Calculated properties

Formula & Case & Functional & Remark & Result \\
\hline
a free-standing (110) film of 8 cation layers cut from polar orthorhombic (Pca21) HfO2 & polar axis c, with 3 H2O taken up on each face per 36 Å² cell & LDA on r²SCAN+rVV10 geometries & the same calculation in r2SCAN+rVV10 missed its lab check & specific surface energy (mean of both faces, relative to the crystal and free H2O at 0 K) -0.74 J/m^2; integral adsorption energy per H$_{2}$O, starting from the uncovered film (negative for exothermic uptake) -1.984 eV \\
a free-standing (111) film of 5 cation layers cut from non-polar orthorhombic (Pbcn) ZrO2 & indexed on a 5.0 × 5.6 × 5.2 Å cell, with 2 × (O replaced by 2 F) on each face per 48 Å² cell & r²SCAN on r²SCAN+rVV10 geometries & not checked against measurements; the Pbcn crystal isn't quite a minimum & specific surface energy (mean of both faces, relative to the crystal and free HF and H2O at 0 K) -0.33 J/m^2; energy with respect to the bulk monoclinic (P21/c) phase and isolated HF and H$_{2}$O molecules at 0 K 27.0 meV per cation; substitution energy per O replaced with 2 F, relative to the clean slab, with HF as reactant and H$_{2}$O as by-product (negative if exothermic) -2.485 eV; unsigned vacuum potential jump ΔV$_{vac}$ between opposite faces 0.00 eV \\